CuCr3(PO4)4 (space group Pm) | r2SCAN+U | elastic constant C44: 71.6 GPa | elastic constant C55: 62.1 GPa | elastic constant C66: 60.2 GPa | elastic constant C15: 3.1 GPa | elastic constant C25: 3.7 GPa | elastic constant C35: 3.1 GPa
Ti5Ta2Al2 (space group C2/m) | DFT-r2SCAN | elastic constant C46: 2.1 GPa
Cs3AlGe2O7 (space group C2/c) | DFT-r2SCAN | elastic constant C46: 1.2 GPa
La4MnSe7 (space group Cm) | r2SCAN+rVV10 | elastic constant C44: 23.0 GPa | elastic constant C55: 18.1 GPa | elastic constant C66: 35.7 GPa | elastic constant C15: -3.3 GPa | elastic constant C25: 1.6 GPa | elastic constant C35: 7.8 GPa
Sc5S6 (space group C2/m) | DFT-r2SCAN | elastic constant C46: 19.6 GPa
Ag2TiTe3 (space group C2/m) | r2SCAN+rVV10 | elastic constant C11: 85.8 GPa | elastic constant C12: 33.3 GPa | elastic constant C13: 20.2 GPa | elastic constant C22: 71.6 GPa | elastic constant C23: 32.9 GPa | elastic constant C33: 66.6 GPa
Ba2In2Sn3 (space group C2/m) | DFT-r2SCAN | elastic constant C44: 18.2 GPa | elastic constant C55: 16.1 GPa | elastic constant C66: 30.0 GPa | elastic constant C15: -4.3 GPa | elastic constant C25: -2.8 GPa | elastic constant C35: -2.0 GPa
Ag6(PF6)F6 (space group R-3) | DFT-r2SCAN (remark: elastically unstable) | elastic constant C11: 56.2 GPa | elastic constant C12: 51.0 GPa | elastic constant C13: 33.7 GPa | elastic constant C33: 41.7 GPa | elastic constant C44: -1.5 GPa | elastic constant C14: 0.7 GPa